Calculated properties

| formula | space group | method | result | experimental value |
|---|---|---|---|---|
| chalcopyrite AgGaS2 | I-42d | r²SCAN | shear modulus 20 GPa; Young's modulus 55 GPa | shear modulus = 19 GPa, Young's modulus = 52 GPa |
| Ga2PbTe | No. 122 | r2SCAN+rVV10 | bulk modulus 40 GPa | - |
| S3SnSr | No. 62 | r2SCAN+rVV10 | lattice thermal conductivity along a at 300 K by the Boltzmann equation in r2SCAN 1.81 W/(m K); lattice thermal conductivity along b at 300 K by the Boltzmann equation in r2SCAN 4.08 W/(m K); lattice thermal conductivity along c at 300 K by the Boltzmann equation in r2SCAN 1.99 W/(m K); free path beyond which half of the heat is carried at 300 K by the Boltzmann equation in r2SCAN 23.4 nm; mean lattice thermal conductivity with one isotope of each element at 300 K by the Boltzmann equation in r2SCAN 2.65 W/(m K); share of the heat-carrying phonons' scattering that is by four-phonon collisions at 300 K by the Boltzmann equation in r2SCAN 5.0 % | - |
| Mn5O8 | No. 12 | Boltzmann equation in r2SCAN+U | share of the lattice thermal conductivity that is tunnelling between modes at 300 K by the Boltzmann equation in r2SCAN+U 2.39 %; mean width of the phonons, as a share of their frequency, at 300 K by the Boltzmann equation in r2SCAN+U 1.02 % | - |